Simulation summary

crystal & space group & method & result \\
\hline
Sr$_3$Pd$_4$As$_4$ & Pmmm & r²SCAN & ΔH$_f$ -1.00 eV atom⁻¹ \\
Rb2B2Se7 & C2/c & r²SCAN & net magnetic moment μ 0.00 μB per atom \\
Mg3UN4 & P2/c & HSE & net magnetic moment μ 0.00 μB per atom \\
MgMnZr$_2$O$_6$ & R3 & r2SCAN+U & highest magnetic moment on any atom 4.22 μB; saturation magnetization 0.00 T; FM stabilisation energy against the most favourable competing order -3 meV per magnetic atom \\